Calculated properties

crystal & system & functional & remark & result \\
\hline
amorphous 10:1:1 indium-gallium-zinc oxide & In atom (with a share of the trapped electrons; neighbours O at 2.12, 2.18, 2.31 and 2.33 Å; nearest metal In at 3.03 Å; 3.92 Å from the defect) at interstitial H (charge -1; as a hydroxyl; nearest metals In at 2.6 Å, In at 2.6 Å, In at 2.8 Å, In at 2.9 Å and In at 3.0 Å) & HSE06 on r2SCAN geometries & such values missed their lab check, which had only other elements; a learned potential made the glass; it may ionize in a larger cell; metals trap two of the electrons, and in HSE06 such forms are almost never as stable as charge +1; includes a lasting rearrangement of the glass & quadrupole coupling C_Q of ¹¹⁵In 203 MHz; field-gradient asymmetry η 0.46 \\
amorphous 1:1:4 indium-gallium-zinc oxide & In atom (bonded to 6 O; 3.21 Å from the defect) at interstitial H (charge +1; as a hydroxyl; nearest metals In at 2.5 Å, Zn at 2.5 Å, Zn at 2.5 Å, Zn at 2.7 Å and In at 2.8 Å) & LAK on r2SCAN geometries & such values missed their lab check, which had only other elements; a learned potential made the glass; includes a lasting rearrangement of the glass & quadrupole coupling C_Q of ¹¹⁵In 148 MHz \\
amorphous oxide of In and Ga in the atomic ratio 2:1 & In atom (bonded to 5 O; 3.37 Å from the defect) at interstitial H (charge -1; as H on metal; nearest metals Ga at 1.5 Å, Ga at 2.6 Å, Ga at 2.9 Å, In at 2.9 Å and In at 3.3 Å) & HSE06 on r2SCAN geometries & such values missed their lab check, which had only other elements; a learned potential made the glass; usually not the lowest form at this charge; includes a lasting rearrangement of the glass; the sign means little, as η is near 1 & quadrupole coupling C_Q of ¹¹⁵In -146 MHz \\
amorphous InGaZnO4 (cooled at 3 K/ps) & In atom (bonded to 6 O; 3.57 Å from the defect) at an O vacancy (charge 0; the missing O was bonded to 2 In and 1 Ga; nearest metals Ga at 1.6 Å, In at 1.8 Å, In at 2.4 Å, Ga at 3.3 Å and Zn at 3.4 Å) & HSE06 on r2SCAN geometries & such values missed their lab check, which had only other elements; a learned potential made the glass & quadrupole coupling C_Q of ¹¹⁵In 208 MHz \\
amorphous 2:1:1 indium-gallium-zinc oxide & In atom (bonded to 5 O at 2.09 to 2.20 Å), defect-free, melt-quenched sample 5 & HSE06 on r2SCAN geometries & such values missed their lab check, which had only other elements; a learned potential made the glass & quadrupole coupling C_Q of ¹¹⁵In 166 MHz \\
amorphous oxide of In and Ga in the atomic ratio 1:1 & In atom (bonded to 6 O; 3.99 Å from the defect) at interstitial H (charge -1; as H on metal; nearest metals Ga at 1.6 Å, Ga at 2.5 Å, Ga at 2.5 Å, In at 2.9 Å and Ga at 3.2 Å) & r²SCAN & such values missed their lab check, which had only other elements; a learned potential made the glass; usually not the lowest form at this charge & quadrupole coupling C_Q of ¹¹⁵In 209 MHz; field-gradient asymmetry η 0.75 \\
amorphous In-Ga-Zn oxide (In:Ga:Zn = 4:1:1) & In atom (bonded to 6 O; to 5 O without the defect; 3.96 Å from the defect) at an O vacancy holding one H (charge -1; as H on metal; the missing O was bonded to 4 In; nearest metals In at 1.8 Å, In at 2.0 Å, In at 2.6 Å, In at 2.8 Å and In at 3.4 Å) & HSE06 on r2SCAN geometries & such values missed their lab check, which had only other elements; a learned potential made the glass; it may ionize in a larger cell; metals trap two of the electrons, and in HSE06 such forms are almost never as stable as charge +1 & quadrupole coupling C_Q of ¹¹⁵In -256 MHz \\
amorphous 3:1:1 indium-gallium-zinc oxide & In atom (bonded to 5 O; 3.57 Å from the defect) at an O vacancy holding one H (charge -1; as H on metal; the missing O was bonded to 2 In and 1 Ga; nearest metals Ga at 1.9 Å, In at 2.2 Å, In at 2.5 Å, In at 3.5 Å and In at 3.7 Å) & LAK on r2SCAN geometries & such values missed their lab check, which had only other elements; a learned potential made the glass; it may ionize in a larger cell; metals trap two of the electrons, and in HSE06 such forms are almost never as stable as charge +1 & quadrupole coupling C_Q of ¹¹⁵In 198 MHz \\
amorphous In-Ga oxide (In:Ga = 3:1) & In atom (bonded to 6 O at 2.09 to 2.39 Å), defect-free, quenched sample 1 & LAK on r2SCAN geometries & such values missed their lab check, which had only other elements; a learned potential made the glass & quadrupole coupling C_Q of ¹¹⁵In 292 MHz \\
amorphous oxide of In and Zn in the atomic ratio 1:1 & In atom (bonded to 6 O; 2.63 Å from the defect) at interstitial H (charge +1; as a hydroxyl; nearest metals In at 2.5 Å, In at 2.6 Å, In at 2.9 Å, In at 3.2 Å and Zn at 3.2 Å) & HSE06 on r2SCAN geometries & such values missed their lab check, which had only other elements; a learned potential made the glass; includes a lasting rearrangement of the glass & quadrupole coupling C_Q of ¹¹⁵In 106 MHz \\
amorphous In-Ga-Zn oxide (In:Ga:Zn = 1:1:2) & In atom (neighbours O at 2.06, 2.10, 2.28 and 2.33 Å; H at 1.72 Å; nearest metal Zn at 3.06 Å; 1.72 Å from the defect) at an O vacancy holding two H (charge +2; as one H on metal and a hydroxyl; the missing O was bonded to 2 In and 2 Zn; nearest metals In at 2.0 Å, Zn at 2.5 Å, In at 2.8 Å, Zn at 3.1 Å and Zn at 3.5 Å) & r²SCAN & such values missed their lab check, which had only other elements; a learned potential made the glass; the sign means little, as η is near 1 & quadrupole coupling C_Q of ¹¹⁵In -359 MHz; field-gradient asymmetry η 0.93 \\
amorphous 1:2:1 indium-gallium-zinc oxide & In atom (bonded to 5 O; to 6 O without the defect; 2.95 Å from the defect) at an O vacancy holding one H (charge +1; as H on metal; the missing O was bonded to 1 In, 1 Ga and 1 Zn; nearest metals Ga at 1.7 Å, Zn at 1.9 Å, In at 2.9 Å, Zn at 3.5 Å and Ga at 3.5 Å) & r²SCAN & such values missed their lab check, which had only other elements; a learned potential made the glass; includes a lasting rearrangement of the glass & quadrupole coupling C_Q of ¹¹⁵In 355 MHz; field-gradient asymmetry η 0.49 \\